## a-InGaZnO<sub>4</sub> obtained at a quenching rate of 3 K ps⁻¹, O atom (bonded to 2 Ga and 1 Zn; 2.48 Å from the defect) at an O vacancy holding one H (charge -1; as H on metal; the missing O was bonded to 3 Ga; nearest metals Ga at 1.9 Å, Ga at 2.4 Å, Ga at 2.5 Å, Ga at 2.7 Å and Zn at 3.4 Å)
LAK on r²SCAN geometries results
remark: such values missed their lab check; a learned potential made the glass; it may ionize in a larger cell; metals trap two of the electrons, and in HSE06 such forms are almost never as stable as charge +1
C_Q(¹⁷O): 5.07 MHz